{"compound": "MoMnOsZn", "space_group": "No. 216", "method": "MACE-MPA-0 (machine-learned potential)", "remark": "without LO-TO splitting", "ω_max(Γ) [1/cm]": 211}
{"compound": "ScAl6GaAs8", "space_group": "No. 156", "method": "GGA-PBEsol", "remark": "without LO-TO splitting", "ω_max(Γ) [1/cm]": 376}
{"compound": "ordered Al0.5Ga0.5", "space_group": "No. 63", "method": "r²SCAN", "remark": "without LO-TO splitting", "ω_max(Γ) [1/cm]": 270}
{"compound": "Li4Au3Sb", "space_group": "No. 139", "method": "GGA-PBEsol", "remark": "without LO-TO splitting", "ω_max(Γ) [1/cm]": 387}
{"compound": "RbCsSc2S4", "space_group": "No. 187", "method": "PET-MAD-S 1.6+D3(BJ) (machine-learned potential)", "remark": "without LO-TO splitting", "ω_max(Γ) [1/cm]": 372}
{"compound": "ScTiCu", "space_group": "No. 189", "method": "PET-OMat-S (machine-learned potential)", "remark": "without LO-TO splitting", "ω_max(Γ) [1/cm]": 263}
{"compound": "Ag2HgSnSTe3", "space_group": "No. 9", "method": "GGA-PBEsol", "remark": "without LO-TO splitting", "ω_max(Γ) [1/cm]": 282}
{"compound": "LaPd2Sb", "space_group": "No. 225", "method": "MACE-MPA-0 (machine-learned potential)", "remark": "without LO-TO splitting", "ω_max(Γ) [1/cm]": 119}
{"compound": "Cu3TaS3Te", "space_group": "No. 160", "method": "MACE-MPA-0 (machine-learned potential)", "remark": "without LO-TO splitting", "ω_max(Γ) [1/cm]": 395}
{"compound": "ZnAuSb", "space_group": "No. 186", "method": "GGA-PBEsol", "remark": "without LO-TO splitting", "ω_max(Γ) [1/cm]": 148}
{"compound": "NaGaSSe", "space_group": "No. 156", "method": "rev-vdW-DF2", "remark": "without LO-TO splitting", "ω_max(Γ) [1/cm]": 278}
{"compound": "Nb4Mn", "space_group": "No. 87", "method": "GGA-PBEsol", "remark": "without LO-TO splitting", "ω_max(Γ) [1/cm]": 257}
{"compound": "ordered K0.5Na2.5As", "space_group": "No. 71", "method": "GGA-PBEsol", "remark": "without LO-TO splitting", "ω_max(Γ) [1/cm]": 238}
{"compound": "MgHg2ZnTe4", "space_group": "No. 25", "method": "GGA-PBEsol", "remark": "without LO-TO splitting", "ω_max(Γ) [1/cm]": 249}
{"compound": "Ca3SbBrCl2", "space_group": "No. 123", "method": "BEEF-vdW", "remark": "without LO-TO splitting", "ω_max(Γ) [1/cm]": 243}
{"compound": "FeRuCo16", "space_group": "C2/m", "method": "MACE-MPA-0 (machine-learned potential)", "remark": "without LO-TO splitting", "ω_max(Γ) [1/cm]": 226}